DFT results

bare W(100), one impact of a neutral 25 eV He atom, incident along the normal, on a line that passes 0.35 Å from W 1.5 Å below the top and 1.87 Å from W 3.1 Å below the top, slab at 0 K | r2SCAN molecular dynamics (remark: one trajectory, not a mean) | kinetic energy of the atoms that stay (at the run's end, after 94 fs): 0.98 eV | gain in potential energy (at the run's end, after 94 fs): 1.49 eV | energy carried off by the damping that stands for the surrounding solid (at the run's end, after 94 fs): 0.18 eV